{"formula": "reaction C2H2* → 2 CH* on Ni-terminated δ-Ni2Si(100) (axes b < a < c)", "xc": "harmonic transition-state theory on RPBE//rev-vdW-DF2", "remark": "the saddle has no imaginary mode on a rigid slab; the surface itself rearranges; the barrier may be too low, as DFT didn't follow the whole path", "log10 k_fwd (s⁻¹) at 200 °C": -4.3, "log10 k_fwd (s⁻¹) at 300 °C": -1.3, "log10 k_fwd (s⁻¹) at 400 °C": 0.9, "log10 of the reverse reaction rate per site in s⁻¹ at unit coverages and 300 °C": 6.1, "log10 of the reactive sticking probability at 300 °C": -6.4}
{"formula": "SiHCH3* → CH3* + SiH* on Si-terminated TaSi2(10-12)", "xc": "harmonic transition-state theory on optB88-vdW//rev-vdW-DF2", "remark": "the same calculation in rev-vdW-DF2 missed its lab check on barriers; the surface itself rearranges", "log10 k_fwd (s⁻¹) at 200 °C": -2.0, "log10 k_fwd (s⁻¹) at 300 °C": 0.5, "log10 k_fwd (s⁻¹) at 400 °C": 2.2}
{"formula": "the reaction Ru(PhEt)(chd)* → Ru(PhEt)* + chd* on Ru(10-15)", "case": "PhEt: ethylbenzene, chd: 1,3-cyclohexadiene", "xc": "harmonic transition-state theory on optB88-vdW//rev-vdW-DF2", "remark": "the same calculation in rev-vdW-DF2 missed its lab check on barriers; a bond is so stretched that an adsorbate may be little more than its pieces", "log10 k_fwd (s⁻¹) at 200 °C": 7.7, "log10 k_fwd (s⁻¹) at 300 °C": 8.7, "log10 k_fwd (s⁻¹) at 400 °C": 9.4}
{"formula": "*AlH(CH3)2Cl + *NiCl → *AlH(CH3)Cl + *Ni(CH3)Cl on the mixed Al/Ni-terminated NiAl(110) surface", "xc": "harmonic transition-state theory on optB88-vdW//rev-vdW-DF2", "remark": "the same calculation in rev-vdW-DF2 missed its lab check on barriers; the path may rise further; only an estimate, as no saddle converged", "log10 k_fwd (s⁻¹ per site, unit coverages) at 200 °C": 7.7, "log10 k_fwd (s⁻¹ per site, unit coverages) at 300 °C": 8.5, "log10 k_fwd (s⁻¹ per site, unit coverages) at 400 °C": 9.0, "log10 of the reverse reaction rate per site in s⁻¹ at unit coverages and 300 °C": 2.7}
{"formula": "the reaction RhCl(PF3)* → RhCl* + PF3* on Rh(111) precovered with 6.0 O per nm²", "case": "1.01 nm² cell", "xc": "harmonic transition-state theory on optB88-vdW//rev-vdW-DF2", "remark": "the same calculation in rev-vdW-DF2 missed its lab check on clean surfaces' barriers; the barrier may be too high, as the path starts above the reactants' lowest state; the layer rearranges into a higher form than its reference, and a lower one may exist; the barrier may be too low, as DFT didn't follow the whole path", "log10 k_fwd (s⁻¹) at 200 °C": 2.4, "log10 k_fwd (s⁻¹) at 300 °C": 4.2, "log10 k_fwd (s⁻¹) at 400 °C": 5.5, "log10 of the reverse reaction rate per site in s⁻¹ at unit coverages and 300 °C": 0.2}
{"formula": "formation of Al(N(CH3)2)2I* and TiI3* from Al(N(CH3)2)2* and TiI4* on the Al termination of Al3Ti(110)", "xc": "harmonic transition-state theory on rev-vdW-DF2", "remark": "this method missed its lab check on barriers; the saddle is only one stage's, and another may be higher; DFT didn't follow the whole path", "log10 k_fwd (s⁻¹ per site, unit coverages) at 200 °C": 10.0, "log10 k_fwd (s⁻¹ per site, unit coverages) at 300 °C": 10.3, "log10 k_fwd (s⁻¹ per site, unit coverages) at 400 °C": 10.5, "log10 of the reverse reaction rate per site in s⁻¹ at unit coverages and 300 °C": 8.6}
{"formula": "dissociation of Al(acac)I* into Al(acac)* and I* on Al/Ir-terminated IrAl(110)", "case": "acac: acetylacetonate", "xc": "harmonic transition-state theory on rev-vdW-DF2", "remark": "this method missed its lab check on barriers; DFT didn't follow the whole path", "log10 k_fwd (s⁻¹) at 200 °C": 12.2, "log10 k_fwd (s⁻¹) at 300 °C": 12.6, "log10 k_fwd (s⁻¹) at 400 °C": 12.9, "log10 of the reverse reaction rate per site in s⁻¹ at unit coverages and 300 °C": 8.1}
{"formula": "BH3* + F* → BH2* + HF* on Ir(111) (7.8 F/nm² precoverage)", "case": "simulation cell of 1.03 nm² in the surface plane", "xc": "harmonic transition-state theory on optB88-vdW//rev-vdW-DF2", "remark": "the same calculation in rev-vdW-DF2 missed its lab check on clean surfaces' barriers; may be too fast, as any rise to the separated fragments isn't counted", "log10 k_fwd (s⁻¹ per site, unit coverages) at 200 °C": 7.3, "log10 k_fwd (s⁻¹ per site, unit coverages) at 300 °C": 8.3, "log10 k_fwd (s⁻¹ per site, unit coverages) at 400 °C": 9.1}